Simulation summary

a t-HfO<sub>2</sub> (100) slab in vacuum (P42/nmc, 8 cation layers) (hkl in the 3.6 × 3.6 × 5.2 Å cell setting, 1 NH<sub>3</sub>/37 Å² adsorbed on each face) was studied in r2SCAN+rVV10 (remark: not checked against measurements; it may have no barrier to the lower form; only metastable), where its Δd_1,2/d<sub>bulk</sub> (cation layers counted from the surface, average of both surfaces) equals -21.1 %, its Δd_2,3/d<sub>bulk</sub> (cation layers counted from the surface, average of both surfaces) equals 16.3 %, its Δd_3,4/d<sub>bulk</sub> (cation layers counted from the surface, average of both surfaces) equals -10.2 % and its Δd_4,5/d<sub>bulk</sub> (cation layers counted from the surface, average of both surfaces) equals 10.4 %. an unsupported (111) nanosheet of 8 cation layers taken from the cubic P-43m polymorph of ZrO<sub>2</sub> (both faces clean, not allowed to lower its symmetry) was studied in r2SCAN+rVV10 (remark: this method missed its lab check; keeps its phase only while its symmetry is held), where its Δd_1,2/d<sub>bulk</sub> (cation layers counted from the higher-vacuum-level face) equals -1.6 %, its Δd_2,3/d<sub>bulk</sub> (cation layers counted from the higher-vacuum-level face) equals 0.1 %, its Δd_3,4/d<sub>bulk</sub> (cation layers counted from the higher-vacuum-level face) equals 0.0 %, its Δd_4,5/d<sub>bulk</sub> (cation layers counted from the higher-vacuum-level face) equals 0.0 %, its Δd_5,6/d<sub>bulk</sub> (cation layers counted from the higher-vacuum-level face) equals 0.0 % and its Δd_6,7/d<sub>bulk</sub> (cation layers counted from the higher-vacuum-level face) equals 0.1 %. Within r2SCAN+rVV10, a free-standing (-111) slab of monoclinic (P21/c) Hf<sub>0.5</sub>Zr<sub>0.5</sub>O<sub>2</sub> with 5 cation layers (Hf/Zr alternating plane by plane, after adsorption of 3 HCl per side per 44 Å² cell) (remark: not checked against measurements) is found to have a Δd_1,2/d<sub>bulk</sub> (cation layers counted from the surface, average of both surfaces) of 0.2 % and a Δd_2,3/d<sub>bulk</sub> (cation layers counted from the surface, average of both surfaces) of 0.4 %.